Calculations on Sn$_2$OF$_2$ in C2/m with r2SCAN+rVV10 yield an exfoliation energy of 22.9 meV/Å², an exfoliation energy of 72 meV/atom and an exfoliation energy without relaxing the layer of 32.4 meV/Å².

Calculations on the (001) face of ordered Mg$_{0.5}$Cd$_{0.5}$SnAs$_2$ in I-4 (terminated by half a layer of As over MgSn, from the bulk band edges) with DFT-HSE06 yield an electron affinity of 4.57 eV.

Calculations on F on O's site in La2Ti2O7 in P21 (site 2a at 0.4 0.76 0.06) with r2SCAN with HSE06 band edges (remark: further charges may be stable) yield a transition level above valence band (+1/0) of 3.99 eV and a transition level below conduction band (+1/0) of 0.49 eV.

With DFT-HSE06, we obtain for a bismuth vacancy in Bi2CuO6Sb in P2_1/c a transition level above valence band (-2/-3) of 1.92 eV and a transition level below conduction band (-2/-3) of 0.96 eV.

With r2SCAN+rVV10 with HSE06 band edges, we obtain for a H interstitial defect in Ba$_2$Ge$_2$Te$_5$ in Pna2$_1$ (at the allowed chemical potentials that minimize its formation energy) a formation energy with Fermi level at valence band top (charge +1) of 0.61 eV and a formation energy with Fermi level at valence band top (charge -1) of 2.75 eV.

Calculations on the (001) face of intermetallic Sc$_4$Pt$_5$In in P4/mmm (terminated by half a layer of In over Pt) with DFT-r2SCAN yield a tensile surface stress averaged over directions of 1.0 N/m.

Calculations on a N substitutional on O in CaSn(BO$_3$)$_2$ in R-3 with r2SCAN with HSE06 band edges yield a zero phonon line (hole capture at charge -1) of 3.18 eV, a relaxation energy (hole capture at charge -1) of 1.19 eV, a mean phonon energy (hole capture at charge -1) of 87 meV, a lower bound on the Huang Rhys factor (hole capture at charge -1) of 13.7, a classical barrier to nonradiative capture (hole capture at charge -1) of 0.83 eV and an emission peak if radiative (hole capture at charge -1) of 1.99 eV.

Calculations on the (110) surface of CoIr4 in I4/m (ending in Co over Ir) with DFT-r2SCAN yield a work function of 4.49 eV.

With DFT-HSE06, we obtain for Sn on In's site in InSbO4 in P21/c a transition level above valence band (+1/0) of 2.71 eV and a transition level below conduction band (+1/0) of 0.02 eV.

With r2SCAN with HSE06 band edges, we obtain for Ga on Cu's site in Cu2GaAlO4 in P-3m1 (remark: further charges may be stable) a zero phonon line (electron capture at charge +1) of 1.52 eV, a relaxation energy (electron capture at charge +1) of 0.37 eV, a mean phonon energy (electron capture at charge +1) of 74 meV, a lower bound on the Huang Rhys factor (electron capture at charge +1) of 4.9, a classical barrier to nonradiative capture (electron capture at charge +1) of 0.91 eV and an emission peak if radiative (electron capture at charge +1) of 1.15 eV.

With r2SCAN with HSE06 band edges, we obtain for interstitial Ar in monoclinic HfO2 in P21/c (in the growth that favours it most) a formation energy with Fermi level at valence band top (charge +2) of 3.78 eV, a formation energy with Fermi level at valence band top (charge +1) of 5.49 eV, a formation energy with Fermi level at valence band top (charge 0) of 6.76 eV, a formation energy with Fermi level at valence band top (charge -1) of 12.04 eV and a formation energy with Fermi level at valence band top (charge -2) of 18.13 eV.

Calculations on Ni$_2$Sc$_2$O$_7$ (nickel scandium oxide) in Fd-3m with r2SCAN with HSE06 band edges (remark: only lower bounds) yield a p type limit above valence band of 0.49 eV and a n type limit below conduction band of -0.82 eV.